First-principles data

Within r2SCAN+rVV10, PbCu₂O₂ [C2/c] is found to have a largest acousto-optic figure of merit for longitudinal sound of 132.40 10⁻¹⁵ s³/kg, a largest Brillouin figure n⁷p²/ρv of 1710.6 10⁻⁹ m² s/kg, a change of the mean refractive index with pressure of 32.01 10⁻³ per GPa and a largest stress-optic coefficient of 44.56 per TPa.

Within r2SCAN+rVV10, NaLa(CO₃)₂ [Pmc2₁] is found to have a largest acousto-optic figure of merit for longitudinal sound of 1.37 10⁻¹⁵ s³/kg, a largest Brillouin figure n⁷p²/ρv of 68.4 10⁻⁹ m² s/kg, a change of the mean refractive index with pressure of 3.92 10⁻³ per GPa and a largest stress-optic coefficient of 5.90 per TPa.

cubic barium zirconate was studied in r2SCAN+rVV10, where its largest acousto-optic figure of merit for longitudinal sound equals 0.31 10⁻¹⁵ s³/kg, its largest Brillouin figure n⁷p²/ρv equals 31.9 10⁻⁹ m² s/kg, its change of the mean refractive index with pressure equals 0.21 10⁻³ per GPa and its largest stress-optic coefficient equals 3.65 per TPa.

Within r2SCAN+rVV10, pseudowollastonite-type strontium metasilicate is found to have a largest acousto-optic figure of merit for longitudinal sound of 0.87 10⁻¹⁵ s³/kg, a largest Brillouin figure n⁷p²/ρv of 46.1 10⁻⁹ m² s/kg, a change of the mean refractive index with pressure of 3.55 10⁻³ per GPa and a largest stress-optic coefficient of 3.17 per TPa.